Calculated properties

Formula & Space group & Case & Functional & Remark & Result \\
\hline
a Si vacancy near the interface of SiO2 on 4H-SiC(11-20) & - & 5.3 Å into the 4H-SiC from interface 1, at a site bonded to 4 C & HSE & one site in one model; this method missed its lab check & A$_{iso}$(C$\bar{1}$3) at the site of maximum spin density, q = -1 43.0 MHz \\
zircon-type HfO$_{4}$Si & - & oxygen vacancy defect complexed with a lanthanum-for-hafnium substitution, charge -2, spin 1/2, about Cs symmetry, nucleus: O with 1 Si at 1.72 Å and 2 Hf at 2.07 to 2.19 Å, 4.34 Å from the atom with the most spin, mean of 2 alike & HSE & - & ¹⁷O principal hyperfine coupling constant (smallest in magnitude) -20.5 MHz; intermediate-magnitude principal value of the ¹⁷O hyperfine tensor -21.0 MHz; ¹⁷O HFC principal value A$_{ii}$ (greatest in magnitude) -28.0 MHz; core contribution to the ¹⁷O Fermi contact term 1.25 MHz \\
an extra P atom in amorphous W2C & - & relaxed from the largest voids, mean over sites & r²SCAN & a learned potential made the glass & q$_{Bader}$(P) at the energy minimum -0.87 e; P Bader volume at the local minimum 14.2 Å³; magnetic moment of P at rest 0 μ_B; shortest interatomic distance from P after relaxation 2.27 angstrom \\
amorphous In-Ga oxide (In:Ga = 1:5) & - & O atom (neighbours Ga at 1.86 Å (which has 5 O), Ga at 1.87 Å (4 O), Ga at 1.90 Å (5 O); 3.82 Å from the defect) at an O vacancy (charge 0; the missing O was bonded to 3 Ga; nearest metals Ga at 1.5 Å, Ga at 1.8 Å, Ga at 2.1 Å, Ga at 3.2 Å and Ga at 3.5 Å) & LAK with a full core hole on r²SCAN geometries & such values missed their lab check; a learned potential made the glass & defect-induced shift of the same atom's O K-edge onset 0.45 eV; O K-edge NEXAFS centroid shift referenced to the same atom without the defect -0.22 eV \\
amorphous In-Ga-Zn oxide (In:Ga:Zn = 3:2:1) & - & O atom (bonded to 3 In at 2.04 to 2.10 Å), defect-free, quenched sample 3 & r²SCAN & such values missed their lab check; a learned potential made the glass & ¹⁷O QCC (C_Q) 5.51 MHz; quadrupolar asymmetry parameter η$_{Q}$ 0.55 \\
the reaction Al(CH3)3* → Al(CH3)2* + CH3* on Al-terminated γ-TiAl(110) precovered with 17.5 F per nm² & - & 1.37 nm² cell & RPBE//rev-vdW-DF2 & this method puts whole depositions too far uphill; the surface itself rearranges; an adsorbed state may be short-lived; the layer rearranges into a lower form than its reference; the layer has a lower arrangement that the search missed; the search may have missed a lower arrangement of the layer; may include a further rebuilding of the surface & energy of reaction with all species adsorbed separately -1.27 eV \\
the gas-phase abstraction Sc(Me-amd)3 + CH3 → Sc(CH3NC(CH3)NCH2)(Me-amd)2 + CH4 & - & Me-amd: N,N'-dimethylacetamidinate & ωB97M-V//ωB97X-D3(BJ) & this method missed its lab check on transition metals' reaction enthalpies & ΔH$_{rxn}$ at 298 K -81.9 kJ/mol; ΔG of reaction at 100 °C and 1 bar -80.7 kJ/mol; ΔG of reaction at 200 °C and 1 bar -80.7 kJ/mol; ΔG of reaction at 300 °C and 1 bar -80.8 kJ/mol; ΔG of reaction at 400 °C and 1 bar -80.9 kJ/mol \\
B on Si's site near the interface of pseudomorphic Si0.75Ge0.25 on Si(001) & - & 2.1 Å into the Si0.75Ge0.25 from interface 1, at a site bonded to 4 Si, Fermi level at the VBM of Si0.75Ge0.25, against α-rhombohedral B and Si & HSE & one site in one model; not checked against measurements & formation energy, charge state -1 1.00 eV \\
diamond cubic Si & Fd$\bar{3}$m, cubic & lithium at an interstitial site complexed with substitutional gold, charge -1, spin 1/2, about C1 symmetry, nucleus: Li with 1 Au at 2.44 Å and 9 Si at 2.47 to 2.78 Å, part of the defect, 2.71 Å from the atom with the most spin & HSE & - & A(⁷Li) principal value (smallest in magnitude) -0.14 MHz; ⁷Li A-tensor eigenvalue with the second-largest absolute value -1.24 MHz; ⁷Li A-tensor eigenvalue with the largest absolute value -2.31 MHz \\
wurtzite GaN & P6$_{3}$mc, hexagonal & lithium-for-gallium substitution complexed with an iron-for-gallium substitution, charge -2, Cs symmetry, local vibrational mode: the 2nd highest of 9, mostly of atoms other than the defect's Li & HSE06 at r²SCAN's lattice & may lie within the host's longitudinal optical band & harmonic vibrational frequency 755 cm⁻¹ \\
the gas-phase protolysis MoH2(EtCp)2 + HCOOH → MoH2(EtCp)(HCOO) + EtCpH & - & EtCpH: 1-ethylcyclopentadiene & transition-state theory with Eckart tunneling on r²SCAN-D4//ωB97X-D3(BJ) & the same calculation in ωB97M-V missed its lab check on rates & log₁₀ of the rate coefficient in cm³ molecule⁻¹ s⁻¹ at 100 °C in the high-pressure limit -31.4; log₁₀ of the rate coefficient in cm³ molecule⁻¹ s⁻¹ at 200 °C in the high-pressure limit -28.0; log₁₀ of the rate coefficient in cm³ molecule⁻¹ s⁻¹ at 300 °C in the high-pressure limit -25.7; log₁₀ of the rate coefficient in cm³ molecule⁻¹ s⁻¹ at 400 °C in the high-pressure limit -24.1 \\
SiCl$_{4}$ adsorbed on the Rh(100) surface & - & - & r²SCAN+rVV10//rev-vdW-DF2 & the same calculation in rev-vdW-DF2 missed its lab check on binding energies & harmonic ΔG$_{ads}$ at 200 °C, 10 Pa 0.31 eV; harmonic ΔG$_{ads}$ at 300 °C, 10 Pa 0.54 eV; harmonic ΔG$_{ads}$ at 400 °C, 10 Pa 0.77 eV \\
m-O$_{2}$Zr & - & oxygen vacancy defect complexed with a lanthanum-for-zirconium substitution, q = +2, S = 1/2, 3-fold coordinated O site with a mean Zr–O distance of 2.09 Å, approximate C1 symmetry & DD-PBE0 on HSE06 geometries & - & spin population summed over all La atoms 0.00 electrons; spin population summed over all O atoms 1.04 electrons; spin population summed over all Zr atoms -0.04 electrons \\
amorphous In-Ga-Zn oxide (In:Ga:Zn = 1:3:2) & - & Ga atom (bonded to 4 O; 3.93 Å from the defect) at an O vacancy with one H 3.6 Å away (charge -1; as H on metal; the missing O was bonded to 1 Ga and 3 Zn; the metals nearest to the vacant site are Zn at 1.2 Å, Ga at 1.6 Å, Zn at 2.4 Å, Ga at 3.0 Å and Ga at 3.5 Å) & LAK on r²SCAN geometries & such values missed their lab check; a learned potential made the glass; metals trap two of the electrons, and in HSE06 such forms are almost never as stable as charge +1 & quadrupole interaction constant C_Q of the ⁷¹Ga nucleus 14.0 MHz \\
hexagonal La$_{2}$O$_{3}$ & P$\bar{3}$m1, trigonal & oxygen self-interstitial complexed with an oxygen self-interstitial, charge -2, at a 6-fold site of O, C1 symmetry, local vibrational mode: the 5th highest of 6, mostly of atoms other than the defect's O and O & r²SCAN & may lie within the host's longitudinal optical band & share of the mode's kinetic energy on an O 2.65 Å from the defect's O, the highest in share of 3 such 0.27; fraction of the mode's kinetic energy on one O atom 2.66 Å from the defect O atom 0.12; kinetic-energy weight of the mode on the O neighbor 2.65 Å from the defect's O that ranks 2nd of 3 such atoms 0.10; share of the mode's kinetic energy on an O 2.65 Å from the defect's O, the 3rd highest in share of 3 such 0.04 \\
hydroxyl-terminated α-Al$_{2}$O$_{3}$(0001), 15.3 bridging OH per nm² & - & reaction Fe(CO)5 → Fe(CO)4* + CO (neutral ligand's displacement), in-plane supercell area 1.37 nm² & r²SCAN+rVV10 & - & transition-state Bader charge of the reacting O atom -1.46 e; transition-state Bader charge of the reacting Fe atom 0.86 e; transition-state Bader charge of the reacting C atom 1.15 e \\